When Cu1 Ga1 [Pnma, #62] is calculated with r²SCAN, the G-modulus is 38 GPa and the E is 101 GPa.
When Ga4 Ni1 [I4/mmm, #139] is calculated with r²SCAN, the G-modulus is 20 GPa and the E is 55 GPa.
When TiO2 (rutile, P42/mnm) is measured, the shear modulus is 113.6 GPa (298 K) and the Young's modulus is 283 GPa (ceramic). We ran r²SCAN on TiO2-II and found that its G-modulus is 94 GPa and its E is 248 GPa.
We ran r2SCAN+rVV10 on Ca3 Mg1 Se4 [Cmmm, #65] and found that its G-modulus is 38 GPa and its E is 92 GPa.
We ran r²SCAN on Au1 N4 Pd1 Re2 [P-3m1, #164] and found that its G-modulus is 125 GPa and its E is 327 GPa.
We ran r²SCAN on TiF2 [Pnma] and found that its G-modulus is 10 GPa and its E is 28 GPa.
When ThSiS4 [I41/acd] is calculated with r²SCAN, the G-modulus is 26 GPa and the E is 67 GPa.
When Ge1 Ni6 P2 [P-62c, #190] is calculated with LDA, the G-modulus is 53 GPa and the E is 147 GPa.
We ran r2SCAN+rVV10 on Ca1 Fe1 La1 Mg1 O6 [Pc, #7] and found that its G-modulus is 87 GPa and its E is 222 GPa.
We ran r2SCAN+rVV10 on Ca3 Se5 Sn2 [I4/mmm, #139] and found that its G-modulus is 32 GPa and its E is 81 GPa.
When Ge3 Ti5 [I4/mcm, #140] is calculated with GGA-PBEsol, the G-modulus is 75 GPa and the E is 191 GPa.
We ran r²SCAN on Ge7 Hf6 Pt7 Sc1 [Imm2, #44] and found that its G-modulus is 57 GPa and its E is 153 GPa.